Computed values

| crystal | system | functional | remark | solute segregation energy at the fracture surface, lowest-energy site of both surfaces, relative to an interstitial site in bulk Ti (negative means attraction to the surface) [eV] |
|---|---|---|---|---|
| oxygen at the (11$\bar{2}$1)[1$\bar{1}$00] symmetric tilt grain boundary in hcp titanium | Γ = 1/0.74 atoms/nm² | r²SCAN | not checked against measurements; the host has moments that may be an artifact | -0.06 |